model 690236 of the silicon (001) surface with an extra 1 C, 2 Si and 2 H by our DFT code (PBEsol) -> energy relative to the initial configuration -0.82 eV
orthorhombic CH2O2 [Pna21] by r2SCAN -> total magnetic moment per atom 0.00 μB per atom
trigonal BeCuLaAs2 [P3m1] by r2SCAN -> mean atomic volume 19.8 Å3/atom
Cs2Li2TiO4 [Ibam] by r2SCAN -> formation energy -2.38 eV atom⁻¹
TiP-type HfAs by r2SCAN -> mean atomic volume 19.8 Å3/atom
F–Si(μ-S)Si–PH2 surface dimer (strain ε = +1%) by PBE -> strain and steric energy 0.44 eV per dimer
Cs2CaMgCl6 [P4/mmm] by HSE06 -> calculated E_gap 6.22 eV
GaAs, doped with 10^18.83 cm⁻³ Be, grown at 1000 °C with anion share 0.25 by VASP (PBEsol with hybrid band edges) -> log₁₀ of the free-hole density nh in cm⁻³ 18.83, log10 of the compensating charge concentration in cm⁻³ 14.93, solid solubility as log10(atoms/cm³) 20.01, μ − μ_sat -0.603 eV
MoS2 grown in a hydrogen ambient (10^−1.5 bar, 1100 °C, anion share 0.8) with Nb at a doping level of 10^20.5 cm⁻³ and given a post-growth anneal at 475 °C by our DFT code (r²SCAN) (remark: hydrogen from H2 or its compound with the anion, whichever gives it the lower chemical potential) -> log₁₀ of the free-hole density nh in cm⁻³ 20.50, thermal ionisation energy of the acceptor 0.0980 eV, solid solubility as log10(atoms/cm³) 20.88, μ − μ_sat -0.280 eV
Rh/Re/Ir(111) under +1.5% strain at 110 °C by VASP (RPBE) -> energy of the most favorable exchange with the second layer 0.92 eV, atop M–CO stretch frequency 432 cm⁻¹, vibrational frequency of the C–O stretch of CO on the atop site 2013 cm⁻¹
(10-12)-oriented hexagonal SnAuLa surface [P63mc] by r²SCAN+rVV10 -> surface energy 1.09 J m-2
triclinic Re3AgSe5 [P-1] by r²SCAN+rVV10 -> mean atomic volume 22.5 Å3/atom